[HSE06 hybrid DFT] scheelite-type NaIO4 (I41/a): calculated E_gap = 3.66 eV